Arsenic substituting for selenium in MoRe2Se4 (space group P1) was studied in the study of a defect (r2SCAN+rVV10, along one configuration coordinate), where its width of the acceptor-related luminescence band at room temperature equals 0.14 eV.

Phosphorus substituting for sulfur in AgHg2InS4 (space group Cm) was studied in the study of a defect (r2SCAN+rVV10, along one configuration coordinate), where its width of the acceptor-related luminescence band at room temperature equals 0.21 eV.

Within the study of a defect (r2SCAN+rVV10, along one configuration coordinate), palladium substituting for silver in Ag2HgSiTe4 (space group I-42m) is found to have a width of the acceptor-related luminescence band at room temperature of 0.18 eV.

Arsenic substituting for selenium in Cu3PSe2S2 (space group Pmn21) was studied in the study of a defect (r2SCAN, along one configuration coordinate), where its width of the acceptor-related luminescence band at room temperature equals 0.17 eV.

P on S's site in HgCd2S3 (space group Cc) was studied in the study of a defect (r2SCAN+rVV10, along one configuration coordinate), where its width of the acceptor-related luminescence band at room temperature equals 0.22 eV.